crystal	space group	theory	calculated min. direct gap [eV]	density ρ [g/cm3]	energy relative to competing phases [meV atom⁻¹]
Ag2CdSnSeS3	Cm	HSE06+D3	1.20	5.29	27